PBEsol+DMFT gives MnSiAl (space group P42/mmc) a largest paramagnetic-state d-shell local moment at long times of 0.846 μ_B, a max. d-shell μ_inst of 2.001 μ_B and a QP mass enhancement of 2.245. PBEsol+DMFT predicts that AlNb4 (space group I4/m) (lattice parameters set to AlW4 values) has a largest paramagnetic-state d-shell local moment at long times of 0.069 μ_B, a max. d-shell μ_inst of 1.726 μ_B and a QP mass enhancement of 1.094. PBEsol+DMFT gives Zr2TaNbGe2 (space group Immm) (under biaxial strain of -3% in the (001) plane) a largest paramagnetic-state d-shell local moment at long times of 0.000 μ_B, a max. d-shell μ_inst of 1.688 μ_B and a QP mass enhancement of 1.024. PBEsol+DMFT gives TiSi (space group Cmcm) a largest paramagnetic-state d-shell local moment at long times of 0.093 μ_B, a max. d-shell μ_inst of 1.641 μ_B and a QP mass enhancement of 1.146. PBEsol+DMFT predicts that TiTaInC (space group P-6m2) has a largest paramagnetic-state d-shell local moment at long times of 0.061 μ_B, a max. d-shell μ_inst of 1.557 μ_B and a QP mass enhancement of 1.071. PBEsol+DMFT gives CrC2 (space group P6/mmm) (lattice parameters set to CrB2 values) a largest paramagnetic-state d-shell local moment at long times of 1.908 μ_B and a max. d-shell μ_inst of 2.671 μ_B. PBEsol+DMFT predicts that Ta2RuAl3 (space group P63/mmc) has a largest paramagnetic-state d-shell local moment at long times of 0.120 μ_B, a max. d-shell μ_inst of 1.452 μ_B and a QP mass enhancement of 1.053. PBEsol+DMFT gives MoV2S6 (space group R-3) (ε_[11-20] = +0.8%, uniaxial) a largest paramagnetic-state d-shell local moment at long times of 0.379 μ_B, a max. d-shell μ_inst of 1.852 μ_B and a QP mass enhancement of 1.318. PBEsol+DMFT gives Rb2MoCl4Br2 (space group I4/mmm) a largest paramagnetic-state d-shell local moment at long times of 1.863 μ_B and a max. d-shell μ_inst of 2.278 μ_B. PBEsol+DMFT predicts that LiVTe2 (space group P63/mmc) has a largest paramagnetic-state d-shell local moment at long times of 0.429 μ_B and a max. d-shell μ_inst of 2.095 μ_B. PBEsol+DMFT predicts that TaNb2SiC4 (space group P3m1) has a largest paramagnetic-state d-shell local moment at long times of 0.115 μ_B, a max. d-shell μ_inst of 1.645 μ_B and a QP mass enhancement of 1.051. PBEsol+DMFT gives Zr4RuCu (space group Cmmm) (under biaxial strain of -1% in the (100) plane) a largest paramagnetic-state d-shell local moment at long times of 0.064 μ_B, a max. d-shell μ_inst of 1.476 μ_B and a QP mass enhancement of 1.026.